Computed values

Within r²SCAN+U shifted to the HSE06 gap, monoclinic Li3Ti2V2O8 in #12 is found to have a refractive index at 589 nm (at 55° from c) of 2.68, a refractive index at 589 nm (along b) of 2.47 and a refractive index at 589 nm (at 19° from a) of 2.66.
Within r²SCAN+rVV10 shifted to the HSE06 gap, tetragonal Ba3CaSe4 in #123 is found to have a refractive index at 589 nm (across c) of 2.34 and a refractive index at 589 nm (along c) of 2.35.
monoclinic K2CaThTe4 in #10 was studied in r²SCAN+rVV10 shifted to the HSE06 gap, where its refractive index at 589 nm (at 31° from c) equals 2.54, its refractive index at 589 nm (at 12° from a) equals 2.78 and its refractive index at 589 nm (along b) equals 2.80.
Within r²SCAN+rVV10 shifted to the HSE06 gap, AsS2 in C2/m is found to have a refractive index at 589 nm (perpendicular to the ab plane) of 3.15, a refractive index at 589 nm (along a) of 4.75 and a refractive index at 589 nm (along b) of 5.37.